At the DFT-PBEsol level, Pb2ZrSnO6 [#38] shows a formation energy per atom of -1.99 eV/atom.